At the DFT-r2SCAN level, ZrFeIr (Imma) shows a bulk modulus B$_0$ of 198 GPa.
According to r²SCAN+rVV10, Cd$_4$Te$_2$SeS (I$\bar{4}$2m) has a Cd-site V$_{zz}$ of -1.64 ×10²¹ V/m², an EFG asymmetry (Cd) of 0.24, a Te-site V$_{zz}$ of 8.42 ×10²¹ V/m², an EFG asymmetry (Te) of 0.00, a Se-site V$_{zz}$ of -7.26 ×10²¹ V/m² and an EFG asymmetry (Se) of 0.00.